Calculated properties

cubic CdSe (F-43m, cubic) by vdW-DF-C09 -> E − EWZ -2.12 meV atom⁻¹
ZnO (F-43m) by DFT-LDA (remark: doubtful: it includes the strain energy of another functional's geometry) -> E − EWZ 6.69 meV atom⁻¹
c-BP by DFT (PBEsol) -> E − EWZ -9.58 meV atom⁻¹
zincblende BeO by Tersoff (force field) -> E − EWZ 0.00 meV atom⁻¹
ZnTe (R3m, rhombohedral) by bond-order (force field) -> E − EWZ -0.27 meV atom⁻¹
BN (P-6m2, hexagonal) by GFN1-xTB (tight binding) -> E − EWZ 92.61 meV atom⁻¹
zinc-blende CdS (F-43m) by Stillinger-Weber (force field) -> E − EWZ 0.00 meV atom⁻¹
3C-SiC (F-43m, cubic) by PBE+D3 (remark: doubtful: it includes the strain energy of another functional's geometry) -> E − EWZ -5.10 meV atom⁻¹
CdTe (P63/mmc) by MACE-MPA-0 (machine-learned potential) -> E − EWZ 205.5 meV atom⁻¹